Simulation summary

Compound; System; Theory; Remark; Shortest bond length Al-W (to the surface) [Å]; Longest bond length Al-W (to the surface) [Å]; Height above the adsorbate-free surface's top heavy atom [Å]
bare (110)-oriented tungsten surface; Al atom (bonded to 4 W of the surface) of the adsorbed product of the step AlMe* → Al* + Me* (earlier: AlMe3 monomer dissociates at its bond to Me, then the fragment gives Me to the face), adsorbed at a surface density of 0.88 × 10¹⁴ per cm²; r2SCAN+rVV10; the product may have lower forms; 2.55; 2.99; 1.9